Simulation summary

At the DFT (r2SCAN) level, AlN in the NaCl (B1) structure with 6.25% hafnium on the metal sites and compensating metal vacancies on 2.08% of them (0 GPa, Al₄₄Hf₃N₄₈ quasirandom supercell, single configuration) (remark: the same calculation in HSE06 missed its lab check) shows a calculated band gap (counting any defect levels) of 2.94 eV.
At the r2SCAN on r2SCAN+rVV10 geometries level, a surface F atom (bonded to Ga; accepting an H bond from N; level with the surface's top heavy atom; one of 6 alike) of GaN(10-10), with one F on each top Ga and one H on each top N shows a Bader charge of F (ground state) of -0.73 e and a Bader charge of F (with the core hole, counting its charge) of 0.02 e.
According to PBE0-D3(BJ)/SMD//B3LYP-D4 with no outer waters and a literature proton hydration energy, the aqueous half-reaction [VO2Cl(OH)]⁻ + H2O + e⁻ ⇌ [VOCl(OH)3]²⁻ (remark: the same calculation in ωB97M-V/SMD missed its lab check; the method's mean absolute error on like measurements is 0.38 V) has a standard reduction potential vs SHE of -0.37 V.
At the r2SCAN+rVV10 level, the band of the O-H stretch of hydrogen-bonded OH bonded to Mo (one mode per cell) at the reacting site after the step O-MoCl4* + H2O → O-MoCl3(OH)* + HCl (earlier: MoCl5 binds at O-H and loses Cl as HCl) on α-cristobalite SiO2(101) with 4.9 single silanols per nm² (1.6 nm² cell) (remark: such values missed their lab check in r2SCAN+rVV10; the product may have lower forms) shows a harmonic wavenumber of 3055 cm-1 and a harmonic wavenumber with D in place of H of 2229 cm-1.
At the ωB97M-V//PBE0-D3(BJ) level, the gas-phase reaction Sn(iPr-fmd)2 → Sn(iPr-fmd) + iPr-fmd (iPr-fmd: N,N'-diisopropylformamidinato) (remark: not checked against measurements) shows a bond dissociation enthalpy at 298 K of 309.6 kJ/mol, a Gibbs energy of reaction at 298 K and 1 bar of 243 kJ/mol, a Gibbs energy of reaction at 500 K and 1 bar of 197 kJ/mol and a Gibbs energy of reaction at 700 K and 1 bar of 150 kJ/mol.
According to r2SCAN+rVV10, the reaction CH3* → CH2* + H* (decomposition of an adsorbed fragment; the group's H moves to a surface Si atom that is two bonds from its site) at two neighbouring atoms of a step's edge (Si-CH3 and bare Si) on 4H-SiC(0001̄) with single-bilayer steps and hydrogen passivation everywhere but the reaction site (periodic surface cell, 2.62 nm²) (remark: this method missed its lab check on barriers) has an activation barrier of 1.40 eV and a reverse barrier of 0.93 eV.
According to HISS, interstitial H in a non-crystalline In-Ga-Zn mixed oxide (In:Ga:Zn = 5:1:3 by moles of metal) (averaged over sites, EF = CBM, ½H₂ reference) (remark: a learned potential made the glass; not checked against measurements; some of its traps are shallow in r2SCAN, and may ionise in a larger cell) has a formation energy (charge -1) of 0.66 eV.
According to r2SCAN+rVV10, single Cl atom adsorbed on an a-Ta₂O₅ slab bearing 4.7 OH per square nanometre (surface coverage 0.79 /nm²) (remark: one small patch, and a learned potential made the glass; the surface is metastable, as it has a lower form) has a net Bader charge on the adsorbate of -0.68 e, a vacuum level shift on adsorption of 0.61 eV and a magnitude of the adsorbate's Hirshfeld spin moment of 0.00 μB.